Simulation summary

Compound & Theory & Remark & Segregation energy, E_seg, with respect to the most stable bulk site in W (negative for attraction) [eV] \\
\hline
H diffusion along the Σ9 (114)[1-10] symmetric tilt grain boundary in bcc W & r2SCAN & this method missed its lab check & -1.07 \\